DFT results

| crystal | symmetry | theory | mean atomic volume [Å3/atom] |
|---|---|---|---|
| SrCu2Ag3 | R3m | r2SCAN meta-GGA | 19.1 |